First-principles data

- reaction RuOF4(g) + (CH3)2NNH2(g) → Ru(s) + CF2O(g) + HCN(g) + 5/2 H2(g) + 1/2 N2(g) + 2 HF(g): ωB97M(2) with measured sublimation enthalpies (remark: the same calculation in ωB97M-V missed its lab check) reaction enthalpy at 298 K -3.23 eV
- solid molybdenum formation via MoCl₅(g) + 5/2 CH₃CH(CH₃)OH(g) → Mo(s) + 5/2 CH₃C(CH₃)O(g) + 5 HCl(g): CCSD(T) with measured sublimation enthalpies reaction enthalpy at 298 K 0.54 eV